Calculated properties

HoCoC in P42/mmc by DFT-r2SCAN -> E_f -0.41 eV atom⁻¹
PdRh2Te6 (palladium rhodium telluride) in C2/m by r2SCAN+rVV10 -> E_f -0.41 eV atom⁻¹
LaCo2 intermetallic in P6/mmm by DFT-r2SCAN -> E_f 0.01 eV atom⁻¹
Ti5Pd in Cmmm by DFT-r2SCAN -> E_f -0.18 eV atom⁻¹